Calculated properties

compound, symmetry, system, functional, remark, sodium-23 electric quadrupole coupling constant eQV_zz/h [MHz], spin density integrated over the atom's Voronoi cell [electrons]
alpha-quartz SiO2, P3221, "B on Si's site next to interstitial Na, charge +1, spin 1/2, about C1 symmetry, nucleus: Na with 6 O at 2.20 to 2.62 Å, part of the defect, 2.26 Å from the atom with the most spin", r2SCAN on HSE06 geometries, not fully relaxed, -4.06, -0.002